At the HSE06 on r2SCAN geometries level, an O atom (bonded to 1 In and 2 Ga; 3.41 Å from the defect) at an O vacancy (charge +2; the missing O was bonded to 1 In, 1 Ga and 2 Zn; nearest metals Zn at 2.0 Å, Ga at 2.1 Å, Zn at 2.1 Å, In at 2.9 Å and Zn at 3.1 Å) in low-density a-InGaZnO4 (ρ = 4.75 g/cm³) (remark: such values missed their lab check; a learned potential made the glass) shows a NQCC C_Q for ¹⁷O of 6.40 MHz.